Computed values

N_O in a-InGaZnO4 (cooling rate 270 K/ps), Fermi level at Ec, reference states 1/2 N2 and 1/2 O2, first shell of the O site before defect formation: Ga 1.88 Å, In 2.08 Å, Zn 2.28 Å, In 2.36 Å
functional: HSE06
remark: a learned potential made the glass; not checked against measurements, and a related check on crystals missed; a single hole may be bound too weakly; one site in one model
formation energy at charge 0: 4.69 eV

interstitial Cl in amorphous In-Ga-Zn oxide (In:Ga:Zn = 1:1:2), at a site where it rests at charge -1 as a chloride ion, with Cl bonded to Zn at 2.25 Å, Zn at 2.37 Å, Zn at 2.55 Å, Fermi level at the conduction band minimum, against ½Cl2
functional: HSE06 (relaxed in HSE06)
remark: a learned potential made the glass; not checked against measurements; one site in one model
formation energy at charge -1: -0.64 eV

SiFI2 on Ni-terminated δ-Ni2Si(100), axes b < a < c
functional: RPBE//rev-vdW-DF2
remark: the same calculation in rev-vdW-DF2 missed its lab check; some starts fell apart, so it may be short-lived
ΔEf [HF(g)/SiH4(g)/HI(g)/H2(g) reference]: -3.73 eV

Cu(CH3NC(CH3)NCH2) adsorbate on the Cu(111) slab
functional: rev-vdW-DF2
remark: this method missed its lab check
ΔE_form (ref. Cu(s), CH4(g), NH3(g), H2(g)): 5.31 eV

cyclo[C(CH2CH3)CH2CH2CHCH]* on Ir(211)
functional: r²SCAN+rVV10//rev-vdW-DF2
remark: the same calculation in rev-vdW-DF2 missed its lab check
ΔEf [CH4(g)/H2(g) reference]: 4.06 eV

Ni(111) with adsorbed CH3O
functional: rev-vdW-DF2
remark: this method missed its lab check
ΔE_form with CH4, H2O and H2 gases as the energy reference: 0.54 eV

CH2N adsorbed on Rh(111)
functional: RPBE//rev-vdW-DF2
remark: the same calculation in rev-vdW-DF2 missed its lab check
ΔE_form with CH4, NH3 and H2 gases as the energy reference: 1.88 eV

Al(N(CH3)2)2 adsorbed on Al-terminated θ-CuAl2(001) precovered with 13.7 O per nm², in-plane cell area 1.46 nm²
functional: optB88-vdW//rev-vdW-DF2
remark: the same calculation in rev-vdW-DF2 missed its lab check on clean surfaces; the surface itself rearranges; the layer rearranges into a higher form than its reference, and a lower one may exist; the layer has a lower arrangement that the search missed; may include a further rebuilding of the surface
ΔE_form (ref. Al(s), CH4(g), NH3(g), H2(g)): -1.03 eV
ΔΔE_ads vs. clean surface (positive = weaker binding): -2.16 eV

cyclo[C(CHCH3)CHCHCHCHCH] adsorbed on Mo(110)
functional: optB88-vdW//rev-vdW-DF2
remark: the same calculation in rev-vdW-DF2 missed its lab check
ΔEf [CH4(g)/H2(g) reference]: 5.03 eV

atomic aluminum adsorbed on tungsten (110)
functional: optB88-vdW//rev-vdW-DF2
remark: the same calculation in rev-vdW-DF2 missed its lab check
formation energy relative to Al(s): -0.65 eV

CH2OH adsorbed on Ru(0001) precovered with 1.9 (EtCp) per nm², 1.59 nm² cell
functional: RPBE//rev-vdW-DF2
remark: the same calculation in rev-vdW-DF2 missed its lab check on clean surfaces
ΔE_form with CH4, H2O and H2 gases as the energy reference: 2.06 eV

substitutional F at the O site in amorphous In2O3, fourfold oxygen site, In–O bonds of 2.13, 2.14, 2.31 and 2.34 Å before substitution, εF at the CBM, ½F2 and ½O2 as references
functional: HSE06 (relaxed in HSE06)
remark: a learned potential made the glass; not checked against measurements; one site in one model; the ion has left its site, so it's more like an interstitial near a neutral vacancy; the glass itself moved as HSE06 relaxed it
formation energy at charge -1: -0.08 eV

self-trapped holes (peroxide, charge state +2) in amorphous In-Zn-O (In:Zn = 1:1), on atoms within a few Å of an O site at the top of the valence band, originally bonded to Zn at 2.00 Å, In at 2.09 Å, Zn at 2.09 Å, In at 2.17 Å, Fermi level at the conduction band minimum, against the perfect film
functional: HSE06 (relaxed in HSE06)
remark: a learned potential made the glass; not checked against measurements, and a related check on crystals missed; one site in one model
formation energy at charge +2: 1.82 eV

W(CH3)3 adsorbed on Si-terminated tetragonal WSi2(112)
functional: RPBE//rev-vdW-DF2
remark: the same calculation in rev-vdW-DF2 missed its lab check; some starts fell apart, so it may be short-lived
formation energy, ΔE_form, using solid W, CH4 gas and H2 gas as references: 3.63 eV

Hf(CH2)(CH3) on Hf/N-terminated HfN(100)
functional: r²SCAN+rVV10//rev-vdW-DF2
remark: the same calculation in rev-vdW-DF2 missed its lab check
formation energy, ΔE_form, using solid Hf, CH4 gas and H2 gas as references: 0.86 eV

MoO(HCl)(NH2)Cl adsorbed on the Mo/N-terminated (001) surface of β-Mo2N
functional: RPBE//rev-vdW-DF2
remark: the same calculation in rev-vdW-DF2 missed its lab check; some starts fell apart, so it may be short-lived
formation energy relative to Mo(s), HCl(g), NH3(g), H2O(g) and H2(g): -2.10 eV